DFT results

## CdTe, Te on the Cd site (Te_{Cd}), charge +2, atom: Cd with 4 Te at 2.81 to 2.94 Å, 4.7 Å from the defect
HSE06 ΔSCF on r2SCAN geometries results
remark: such values missed their lab check, which had only other elements
change in cadmium 3d binding energy from its perfect-crystal value: 0.57 eV

## InP, P–Cd complex (P_{In}–Cd_{In}), charge -1, atom: Cd with 4 P at 2.53 to 2.63 Å, part of the defect
HSE06 ΔSCF on r2SCAN geometries results
remark: such values missed their lab check, which had only other elements; one k-point can split like atoms by about 0.3 eV
Cd 3d core-level binding energy shift relative to substitutional Cd on the In site in charge state -1: 0.18 eV